{"compound": "rutile stannic oxide", "space_group": "P4_2/mnm, tetragonal", "system": "zinc at the tin position, -2 charge state, excluding phonon scattering by free carriers, isotropic average", "method": "PBEsol (partly with r2SCAN force constants) + T-matrix and Boltzmann transport", "remark": "the same calculation in r2SCAN missed its lab check on dopants that give free carriers; the defect's scattering is probably a little low; the change in the bonds probably reaches beyond the atoms calculated", "lattice thermal conductivity κL (300 K, 1e17 defects/cm³) [W/m-K]": 38.4, "kL (300 K, defect conc. 1e18 cm⁻³) [W/m-K]": 38.3, "lattice thermal conductivity at 300 K for a defect concentration of 1 × 10¹⁹ cm⁻³ [W/m-K]": 37.6, "phonon thermal conductivity at 300 K and a defect density of 1 × 10²⁰ cm⁻³ [W/m-K]": 32.2, "κ_lat(300 K) at a defect concentration of 1×10²¹ cm⁻³ [W/m-K]": 17.3}